According to RPBE at r²SCAN's lattice, the (S$_\text{N}$ + P$_\text{N}$) complex in hexagonal gallium(III) nitride (charge +1, C1 symmetry) has a mean distance from P to 4 Ga neighbours (for the defect's P) of 2.196 Å.